At the r²SCAN+rVV10 level, an unsupported 6-cation-layer ZrO2 (110) slab cleaved from the tetragonal P42/nmc phase (-1.5% biaxially strained bare slab, indexed to a 3.6 × 3.6 × 5.2 Å cell) (remark: not checked against measurements; it may have no barrier to the lower form; only metastable) shows an average net cation charge from Bader analysis in cation layer 1 from the surface, mean of both surfaces of 2.60 e, an average net cation charge from Bader analysis in cation layer 2 from the surface, mean of both surfaces of 2.68 e and an average net cation charge from Bader analysis in cation layer 3 from the surface, mean of both surfaces of 2.68 e. According to r²SCAN+rVV10, an isolated slab with 5 metal-atom layers built from bulk Fm-3m HfO2 in the (111) orientation (unpassivated, symmetry enforced) (remark: not checked against measurements; keeps its phase only while its symmetry is held) has an average net cation charge from Bader analysis in cation layer 1 from the surface, mean of both surfaces of 2.68 e, an average net cation charge from Bader analysis in cation layer 2 from the surface, mean of both surfaces of 2.70 e and an average net cation charge from Bader analysis in cation layer 3 from the surface, mean of both surfaces of 2.70 e. At the r²SCAN+rVV10 level, a slab model of the orthorhombic Pca21 Hf0.5Zr0.5O2 (011) surface (free-standing, 8 cation layers) ([001] polar axis, Hf and Zr on alternating atomic planes, adsorption of 2 H2O per face plus transfer of 1 H⁺ from the positive to the negative face in each 37 Å² cell) (remark: not checked against measurements) shows an average Bader charge on the cations of cation plane 1, counting from the surface with positive polarization charge of 2.64 e, an average Bader charge on the cations of cation plane 2, counting from the surface with positive polarization charge of 2.67 e, an average Bader charge on the cations of cation plane 3, counting from the surface with positive polarization charge of 2.67 e, an average Bader charge on the cations of cation plane 4, counting from the surface with positive polarization charge of 2.67 e, an average Bader charge on the cations of cation plane 5, counting from the surface with positive polarization charge of 2.67 e and an average Bader charge on the cations of cation plane 6, counting from the surface with positive polarization charge of 2.67 e.